Within RPBE, the interstitially H-doped Σ9 (221)[1-10] STGB in RuAl (structure type CsCl) (1.25 solutes per nm² of boundary) (remark: not checked against measurements) is found to have a lowest segregation energy relative to the same kind of site in bulk RuAl (negative if bound) of -0.39 eV.